Calculated properties

tetragonal Au4CrPd4 [I4/mmm, no. 139], neutral Cr_Pd center, 27-site supercell by DFT (PBEsol) (remark: not the ground state) -> average nearest-neighbor outward relaxation at the defect site -0.014 Å, largest displacement of a host atom 0.127 Å
rhombohedral Co8Sc3Zr [R3m, no. 160] by optB86b-vdW -> density of states within about 0.4 eV of the Fermi energy 1.300 states/eV per atom
trigonal Co5Cu2 [P3m1, no. 156] by r2SCAN meta-GGA -> density of states within about 0.4 eV of the Fermi energy 0.665 states/eV per atom, electron spin polarization in an energy window around EF -59.90 %, largest on-site spin moment 1.803 μ_B
BiPd5Se2, 2D sheet by r2SCAN meta-GGA -> cell length a 4.175 Å, separation of the outermost nuclei along the surface normal 6.635 Å
hexagonal Ca3FeN3 [P63/m, no. 176], neutral Ca_i center, 28-site supercell by DFT-LDA -> density of states within about 0.4 eV of the Fermi energy 0.438 states/eV per atom, total spin moment ms of the cell 0.002 μ_B, largest on-site spin moment 2.641 μ_B
CoCu5Al [I4mm], (100) surface, 5.2 Å film by r2SCAN meta-GGA (remark: doubtful: the cells may differ in a second way, such as a distortion that only some of them made, so their differences needn't come from the stated change) -> density of states within about 0.2 eV of the Fermi energy 0.489 states/eV per atom, electron spin polarization in an energy window around EF -16.42 %, largest on-site spin moment 1.988 μ_B
triclinic AlCu2InS3Se [P1, no. 1], Hg_Cu center (site 1 of 2), 1/8 substitution by HSE06 hybrid DFT (remark: doubtful: it includes the strain energy of another functional's geometry) -> energy of substitution 2.09 eV
rhombohedral InO3Sc(11-20) surface [R3m, no. 160], 6.8 Å thick layer by DFT (PBEsol) -> VBM depth below vacuum 6.15 eV
tetragonal MnNb4Ta3(110) surface [P4/mmm, no. 123], 6.8 Å thick layer by r2SCAN meta-GGA -> mean distance to the closest neighbouring atom 2.772 Å, geometric slab thickness excluding atomic radii 4.685 Å, shortest nearest-neighbor distance 2.678 Å
tetragonal Ir4NiW5(101) surface [P4/mmm, no. 123], 10.8 Å thick layer by DFT (PBEsol) -> surface energy σ 3.58 J m⁻²
trigonal ordered Ga0.5Al0.5As [P3m1, no. 156], neutral v_Al center (site 2 of 3), pure-element reservoirs, 36-atom supercell by DFT (PBEsol) (remark: doubtful) -> E_f 3.70 eV
tetragonal Ag2InZn(100) surface [I4/mmm, no. 139], 4.1 Å thick layer by DFT (PBEsol) -> WF 4.05 eV